amorphous Al₂O₃ surface with an OH density of 7.2 nm⁻², etch step *Al + *OH + HF(g) + HF(g) → *Al-F + HF(g) + H2O(g) (HF turning OH into H2O, with a second HF as the proton's relay), 1.11 nm² surface cell by transition-state theory on r²SCAN+rVV10 (remark: not checked against measurements; one patch of a glass that a learned potential made; other bonds change too; the products lie above the transition state; the surface is metastable, as it has a lower form) -> log10(k/s⁻¹) from the adsorbed state at 25 °C 6.1, log10(k/s⁻¹) from the adsorbed state at 250 °C 9.0, log10(k/s⁻¹) from the adsorbed state at 600 °C 10.5
MoF₃ adsorbed on the (110) facet of tetragonal-phase MoSi₂ terminated by molybdenum and silicon by rev-vdW-DF2 -> ΔZPE of adsorption 0.03 eV, Bader charge on the adsorbate (net) -0.79 e, adsorption-induced work function change at a coverage of one adsorbate per 1.25 nm² 1.00 eV, highest-frequency harmonic mode of the adsorbate 600 cm^-1
Cu in Fm-3m, adsorbed atomic H on the (100) surface, unreconstructed, with the step along [011], on the vicinal (9 -1 1) surface with terraces 11.4 Å wide, one H per 7.6 Å of step, with H at the step, bonded to 2 Cu of the step's edge and 2 Cu of the terrace by RPBE on rescaled PBEsol geometries (remark: not checked against measurements) -> ΔE vs. lowest-energy terrace site 0.07 eV
Ir (iridium) in Fm-3m, free-standing 1.78 nm thick (111) film, 8 atomic layers thick, top surface covered by an ordered hydrogen overlayer at 7.8 atoms nm⁻², T = 300 K, current ∥ [1-21] by r2SCAN (remark: not checked against measurements) -> ballistic Landauer conductance per unit width at μ − EF = -0.2 eV 34.9 G₀/nm, ballistic Landauer conductance per unit width at μ − EF = -0.1 eV 34.4 G₀/nm, ballistic Landauer conductance per unit width at μ − EF = +0.1 eV 32.6 G₀/nm, ballistic Landauer conductance per unit width at μ − EF = +0.2 eV 34.6 G₀/nm
TiN(001)/monoclinic HfO₂(010)/TiN(001) capacitor with excess oxygen (3.7 atoms/nm²), Ti atom (bonded to 2 O at 1.93 to 2.21 Å and 4 N at 2.02 to 2.25 Å; bonded to the added O; in the electrode's outer plane) at O on N's site (in the electrode's outer plane) in a stack by r2SCAN (remark: one small model of the interface) -> topological (Bader) charge of Ti in the ground state 2.06 e
S occupying Sc sites at the coincidence-lattice interface of Al₃Sc(111) against Ta-terminated TaN(0001) (WC structure), substitutional solute on the Sc sublattice at 0.6 Å from the interfacial plane, 0.87 nm² per solute, 1:4 supercell matching, rotation 0°, in-plane strain in TaN of -1.6% and -1.6% by r2SCAN (remark: not checked against measurements; an idealized interface, with no sites tried inside the TaN) -> E_seg relative to a substitutional site in bulk Al₃Sc (negative if bound) -1.47 eV
monoclinic HfO2 in P21/c, Fe on Hf's site, net spin 4 μB at charge 0 and 5 μB at charge -1 by DD-r²SCAN (remark: the spin is unsure; the host also self-traps holes; from an extrapolated curve; such barriers missed their lab check, and real ones can be far lower) -> classical hole-capture energy barrier from the crossing of the configuration-coordinate curves, initial charge -1 0.00 eV, Marcus barrier for hole capture in charge state -1 0.00 eV
boron at the Σ11 (113)[1-10] symmetric tilt boundary of body-centered cubic Mo, one solute per 0.99 nm² of boundary area by PBEsol (remark: only its sign in r2SCAN was checked against measurements) -> Rice-Wang ΔW_sep per solute, most favorable free-surface site on either side of the fracture (< 0 embrittling) 0.89 eV
additional Li atom in phosphosilicate glass (PSG) containing one P atom for every eight Si atoms, Fermi level at the middle of the band gap by PBEsol on r²SCAN geometries (remark: not checked against measurements; the glass is a bond-switching model) -> thermodynamically stable charge state 1 e
clean (0001) surface of ruthenium, Al atom (bonded to O and 2 C, and to 3 Ru of the surface) of intact adsorbed AlMe2(OiPr), at a coverage of 0.99/nm² by RPBE ΔSCF on r²SCAN+rVV10 geometries (remark: its lab check passed, but had no case like this; its calibration, in a metal, may not carry over; at best metastable, as a reacted form is lower) -> BE(Al 2p3/2) relative to the Fermi edge with single-line experimental calibration 72.86 eV
monoclinic zirconium dioxide, ruthenium dopant on a zirconium site (Ru_{Zr}), net magnetization 3 μB (q = +1), 2 μB (q = 0) by DD-r²SCAN (remark: such values missed their lab check) -> photon energy of vertical emission on electron capture at charge +1, if radiative 2.86 eV, vertical electron photoionization energy of the defect in charge state 0 4.56 eV
TiO₂ (anatase, 16 f.u.) with 1 of the Ti sites occupied by Zn and 1 of the O sites vacant, most stable configuration found, fully relaxed, Pm symmetry, ideal anatase axes, a ≤ b by LDA (remark: the same calculation in PBEsol on the r2SCAN+rVV10 structure missed its lab check) -> optical relative permittivity parallel to a 6.59, optical dielectric constant along the b axis 6.16, optical permittivity ε∞ along c 5.98